DFT results

At the scalar-relativistic CCSD(T) level, an isolated pair of neutral Ne and As atoms (lowest electronic state found, head-on collision, by centre-of-mass energy) (remark: not checked against measurements) shows a turning-point distance for a collision energy of 1 eV of 2.217 Å, a turning-point distance for a collision energy of 3 eV of 1.833 Å, a turning-point distance for a collision energy of 10 eV of 1.385 Å, a turning-point distance for a collision energy of 30 eV of 1.115 Å, a turning-point distance for a collision energy of 100 eV of 0.868 Å and a turning-point distance for a collision energy of 300 eV of 0.654 Å.
At the scalar-relativistic MP2 level, a pair of neutral S and Pt atoms in vacuum (lowest-energy electronic solution found, head-on encounter, energy as E$_{CM}$) (remark: not checked against measurements; lacks spin-orbit coupling, which matters here) shows a turning-point distance for a collision energy of 1 eV of 1.599 Å, a turning-point distance for a collision energy of 3 eV of 1.552 Å, a turning-point distance for a collision energy of 10 eV of 1.441 Å, a turning-point distance for a collision energy of 30 eV of 1.275 Å and a turning-point distance for a collision energy of 100 eV of 1.047 Å.
According to scalar-relativistic CCSD(T), a pair of neutral Br and Hg atoms in vacuum (lowest-energy electronic solution found, head-on encounter, energy as E$_{CM}$) (remark: not checked against measurements) has a turning-point distance for a collision energy of 1 eV of 2.070 Å, a turning-point distance for a collision energy of 3 eV of 1.933 Å, a turning-point distance for a collision energy of 10 eV of 1.714 Å, a turning-point distance for a collision energy of 30 eV of 1.472 Å, a turning-point distance for a collision energy of 100 eV of 1.193 Å and a turning-point distance for a collision energy of 300 eV of 0.952 Å.
At the scalar-relativistic LDA level, a pair of neutral N and In atoms in vacuum (lowest-energy electronic solution found, head-on encounter, energy as E$_{CM}$) (remark: not checked against measurements) shows a turning-point distance for a collision energy of 1000 eV of 0.4432 Å and a turning-point distance for a collision energy of 3000 eV of 0.2849 Å.
According to scalar-relativistic ωB97M-V, a pair of neutral Ne and Na atoms in vacuum (lowest-energy electronic solution found, head-on encounter, energy as E$_{CM}$) (remark: not checked against measurements) has a turning-point distance for a collision energy of 1000 eV of 0.318 Å and a turning-point distance for a collision energy of 3000 eV of 0.1859 Å.
At the scalar-relativistic PBE0 level, a pair of neutral He and Re atoms in vacuum (lowest-energy electronic solution found, head-on encounter, energy as E$_{CM}$) (remark: not checked against measurements; lacks spin-orbit coupling, which matters here) shows a turning-point distance for a collision energy of 1 eV of 1.946 Å, a turning-point distance for a collision energy of 3 eV of 1.529 Å, a turning-point distance for a collision energy of 10 eV of 1.159 Å, a turning-point distance for a collision energy of 30 eV of 0.915 Å and a turning-point distance for a collision energy of 100 eV of 0.667 Å.
According to scalar-relativistic LDA, a pair of neutral Ne and Pt atoms in vacuum (lowest-energy electronic solution found, head-on encounter, energy as E$_{CM}$) (remark: not checked against measurements; lacks spin-orbit coupling, which matters here) has a turning-point distance for a collision energy of 1 eV of 1.842 Å, a turning-point distance for a collision energy of 3 eV of 1.632 Å, a turning-point distance for a collision energy of 10 eV of 1.413 Å, a turning-point distance for a collision energy of 30 eV of 1.205 Å and a turning-point distance for a collision energy of 100 eV of 0.963 Å.
At the scalar-relativistic LDA level, a pair of neutral Be and Sb atoms in vacuum (lowest-energy electronic solution found, head-on encounter, energy as E$_{CM}$) (remark: not checked against measurements) shows a turning-point distance for a collision energy of 1000 eV of 0.3711 Å and a turning-point distance for a collision energy of 3000 eV of 0.2315 Å.
At the scalar-relativistic MP2 level, a pair of neutral Sn and Ta atoms in vacuum (lowest-energy electronic solution found, head-on encounter, energy as E$_{CM}$) (remark: not checked against measurements; lacks spin-orbit coupling, which matters here) shows a turning-point distance for a collision energy of 1 eV of 2.016 Å, a turning-point distance for a collision energy of 3 eV of 1.928 Å and a turning-point distance for a collision energy of 100 eV of 1.237 Å.
At the scalar-relativistic ωB97M-V level, a pair of neutral Fe and Rh atoms in vacuum (lowest-energy electronic solution found, head-on encounter, energy as E$_{CM}$) (remark: not checked against measurements) shows a turning-point distance for a collision energy of 1 eV of 1.707 Å, a turning-point distance for a collision energy of 3 eV of 1.620 Å, a turning-point distance for a collision energy of 10 eV of 1.450 Å, a turning-point distance for a collision energy of 30 eV of 1.244 Å, a turning-point distance for a collision energy of 100 eV of 1.014 Å and a turning-point distance for a collision energy of 300 eV of 0.804 Å.
According to scalar-relativistic MP2, an isolated pair of neutral H and N atoms (lowest electronic state found, head-on collision, by centre-of-mass energy) (remark: not checked against measurements) has a turning-point distance for a collision energy of 1 eV of 0.712 Å, a turning-point distance for a collision energy of 3 eV of 0.668 Å, a turning-point distance for a collision energy of 10 eV of 0.575 Å, a turning-point distance for a collision energy of 30 eV of 0.4499 Å, a turning-point distance for a collision energy of 100 eV of 0.2934 Å and a turning-point distance for a collision energy of 300 eV of 0.1627 Å.
At the scalar-relativistic LDA level, a system of two uncharged B atoms in free space (lowest-energy electronic solution found, head-on encounter, energy as E$_{CM}$) (remark: not checked against measurements) shows a turning-point distance for a collision energy of 1 eV of 1.123 Å, a turning-point distance for a collision energy of 3 eV of 1.071 Å, a turning-point distance for a collision energy of 10 eV of 0.936 Å, a turning-point distance for a collision energy of 30 eV of 0.718 Å, a turning-point distance for a collision energy of 100 eV of 0.4613 Å and a turning-point distance for a collision energy of 300 eV of 0.2974 Å.
According to scalar-relativistic PBE0, a pair of neutral Co and Os atoms in vacuum (lowest-energy electronic solution found, head-on encounter, energy as E$_{CM}$) (remark: not checked against measurements; lacks spin-orbit coupling, which matters here) has a turning-point distance for a collision energy of 1 eV of 1.725 Å, a turning-point distance for a collision energy of 3 eV of 1.643 Å, a turning-point distance for a collision energy of 10 eV of 1.473 Å, a turning-point distance for a collision energy of 30 eV of 1.278 Å and a turning-point distance for a collision energy of 100 eV of 1.057 Å.
At the scalar-relativistic MP2 level, a pair of neutral Br and W atoms in vacuum (lowest-energy electronic solution found, head-on encounter, energy as E$_{CM}$) (remark: not checked against measurements; lacks spin-orbit coupling, which matters here) shows a turning-point distance for a collision energy of 1 eV of 1.852 Å, a turning-point distance for a collision energy of 3 eV of 1.782 Å, a turning-point distance for a collision energy of 10 eV of 1.631 Å, a turning-point distance for a collision energy of 30 eV of 1.427 Å and a turning-point distance for a collision energy of 100 eV of 1.164 Å.
According to scalar-relativistic ωB97M-V, a pair of neutral B and Kr atoms in vacuum (lowest-energy electronic solution found, head-on encounter, energy as E$_{CM}$) (remark: not checked against measurements) has a turning-point distance for a collision energy of 1000 eV of 0.3647 Å and a turning-point distance for a collision energy of 3000 eV of 0.2177 Å.
According to scalar-relativistic MP2, an isolated pair of neutral Al and Si atoms (lowest electronic state found, head-on collision, by centre-of-mass energy) (remark: not checked against measurements) has a turning-point distance for a collision energy of 1000 eV of 0.3787 Å and a turning-point distance for a collision energy of 3000 eV of 0.2321 Å.
According to scalar-relativistic MP2, a pair of neutral Ti and Ir atoms in vacuum (lowest-energy electronic solution found, head-on encounter, energy as E$_{CM}$) (remark: not checked against measurements) has a turning-point distance for a collision energy of 300 eV of 0.844 Å, a turning-point distance for a collision energy of 1000 eV of 0.632 Å and a turning-point distance for a collision energy of 3000 eV of 0.4519 Å.
At the scalar-relativistic LDA level, a pair of neutral H and Sc atoms in vacuum (lowest-energy electronic solution found, head-on encounter, energy as E$_{CM}$) (remark: not checked against measurements) shows a turning-point distance for a collision energy of 1000 eV of 0.1378 Å and a turning-point distance for a collision energy of 3000 eV of 0.0658 Å.
At the scalar-relativistic Hartree-Fock level, an isolated pair of neutral Si and Re atoms (lowest electronic state found, head-on collision, by centre-of-mass energy) (remark: not checked against measurements; lacks spin-orbit coupling, which matters here) shows a turning-point distance for a collision energy of 1 eV of 1.915 Å, a turning-point distance for a collision energy of 3 eV of 1.803 Å, a turning-point distance for a collision energy of 10 eV of 1.578 Å, a turning-point distance for a collision energy of 30 eV of 1.330 Å, a turning-point distance for a collision energy of 100 eV of 1.046 Å and a turning-point distance for a collision energy of 300 eV of 0.802 Å.
At the scalar-relativistic CCSD(T) level, a pair of neutral V and Ge atoms in vacuum (lowest-energy electronic solution found, head-on encounter, energy as E$_{CM}$) (remark: not checked against measurements; less sure, as one determinant describes the pair poorly) shows a turning-point distance for a collision energy of 30 eV of 1.265 Å.
At the scalar-relativistic r2SCAN level, an isolated pair of neutral Si and Pb atoms (lowest electronic state found, head-on collision, by centre-of-mass energy) (remark: not checked against measurements; lacks spin-orbit coupling, which matters here) shows a turning-point distance for a collision energy of 1 eV of 1.890 Å, a turning-point distance for a collision energy of 3 eV of 1.787 Å, a turning-point distance for a collision energy of 10 eV of 1.591 Å, a turning-point distance for a collision energy of 30 eV of 1.353 Å and a turning-point distance for a collision energy of 100 eV of 1.072 Å.
According to scalar-relativistic CCSD(T), a pair of neutral V and Au atoms in vacuum (lowest-energy electronic solution found, head-on encounter, energy as E$_{CM}$) (remark: not checked against measurements) has a turning-point distance for a collision energy of 1 eV of 1.867 Å, a turning-point distance for a collision energy of 3 eV of 1.771 Å, a turning-point distance for a collision energy of 30 eV of 1.356 Å, a turning-point distance for a collision energy of 100 eV of 1.094 Å, a turning-point distance for a collision energy of 300 eV of 0.866 Å and a turning-point distance for a collision energy of 1000 eV of 0.644 Å.
At the scalar-relativistic MP2 level, an isolated pair of neutral N and Lu atoms (lowest electronic state found, head-on collision, by centre-of-mass energy) (remark: not checked against measurements; less sure, as one determinant describes the pair poorly) shows a turning-point distance for a collision energy of 1 eV of 1.391 Å, a turning-point distance for a collision energy of 3 eV of 1.339 Å, a turning-point distance for a collision energy of 10 eV of 1.214 Å and a turning-point distance for a collision energy of 30 eV of 1.047 Å.
At the scalar-relativistic PBE0 level, an isolated pair of neutral Co and Ni atoms (lowest electronic state found, head-on collision, by centre-of-mass energy) (remark: not checked against measurements) shows a turning-point distance for a collision energy of 1000 eV of 0.523 Å and a turning-point distance for a collision energy of 3000 eV of 0.3733 Å.